[r2SCAN+rVV10] bare W(110), reaction Al(iBu)3 → C12H26Al* + H* (by C-H scission; Al(iBu)3 = triisobutylaluminium) at a full inhibitor layer of aniline (bound by aniline → C6H6N* + ½ H2; 2.7 per nm²), 1.48 nm² cell: qB(reacting C, TS) from Bader charge analysis = -0.21 e, qB(reacting H, TS) from Bader charge analysis = -0.15 e
[r2SCAN+rVV10] bare Ru(10-10), reaction Hf(NMe2)4 → C8H23HfN4* + H* (by C-H scission; Hf(NMe2)4 = tetrakis(dimethylamido)hafnium) at a full inhibitor layer of (dimethylamino)trimethylsilane (bound by SiMe3(NMe2) → SiC5H14N* + ½ H2; 2.2 per nm²), 0.92 nm² cell (remark: its electronic state is in doubt; r2SCAN+rVV10's magnetism here may be an artefact): qB(reacting C, TS) from Bader charge analysis = 0.30 e, qB(reacting H, TS) from Bader charge analysis = -0.12 e